First-principles data

compound & symmetry & functional & result \\
\hline
C12H13N3S & P-1 & r²SCAN+rVV10 & C 2p orbital occupancy per atom 2.8; centre of gravity of the occupied C 2p states with respect to the top of the valence band -5.29 eV; H 1s orbital occupancy per atom 0.6; centre of gravity of the occupied H 1s states with respect to the top of the valence band -6.00 eV; N 2p orbital occupancy per atom 3.0; centre of gravity of the occupied N 2p states with respect to the top of the valence band -4.76 eV \\
Hf7Bi & I4/mmm & r2SCAN & Hf 5d orbital occupancy per atom 3.1; Hf 5d-band center vs. E_F (occupied states) -1.62 eV; Bi 6s orbital occupancy per atom 1.6; Bi 6s-band center vs. E_F (occupied states) -12.08 eV; Bi 6p orbital occupancy per atom 3.6; Bi 6p-band center vs. E_F (occupied states) -3.97 eV \\
CuNi9O10 & P-1 & r²SCAN+U & Cu 3d orbital occupancy per atom 9.3; centre of gravity of the occupied Cu 3d states with respect to the top of the valence band -2.53 eV; Ni 3d orbital occupancy per atom 8.2; centre of gravity of the occupied Ni 3d states with respect to the top of the valence band -3.64 eV; O 2p orbital occupancy per atom 5.2; centre of gravity of the occupied O 2p states with respect to the top of the valence band -4.23 eV \\
Zr4CBi2N & No. 164 & r2SCAN & Zr 4d orbital occupancy per atom 2.9; Zr 4d-band center vs. E_F (occupied states) -2.77 eV; C 2p orbital occupancy per atom 3.3; C 2p-band center vs. E_F (occupied states) -3.43 eV; Bi 6s orbital occupancy per atom 1.7; Bi 6s-band center vs. E_F (occupied states) -11.53 eV \\
Gd6Zn23 & No. 225 & r2SCAN & Gd 5d orbital occupancy per atom 2.9; Gd 5d-band center vs. E_F (occupied states) -1.98 eV; Gd 4f orbital occupancy per atom 7.0; Gd 4f-band center vs. E_F (occupied states) -5.39 eV; Zn 3d orbital occupancy per atom 10; Zn 3d-band center vs. E_F (occupied states) -7.60 eV \\
Bi3GaSe6 & Cmc21 & r²SCAN+rVV10 & Se 4p orbital occupancy per atom 4.5; centre of gravity of the occupied Se 4p states with respect to the top of the valence band -2.07 eV \\
Au4InGeSb2 & Fmmm & r2SCAN & Ge 4s orbital occupancy per atom 1.8; Ge 4s-band center vs. E_F (occupied states) -8.00 eV; Ge 4p orbital occupancy per atom 2.6; Ge 4p-band center vs. E_F (occupied states) -3.37 eV; Sb 5s orbital occupancy per atom 1.8; Sb 5s-band center vs. E_F (occupied states) -9.32 eV \\
AgPu(PO4)2 & No. 2 & r²SCAN+U & P 3p orbital occupancy per atom 1.0; centre of gravity of the occupied P 3p states with respect to the top of the valence band -5.46 eV; O 2p orbital occupancy per atom 4.9; centre of gravity of the occupied O 2p states with respect to the top of the valence band -3.27 eV \\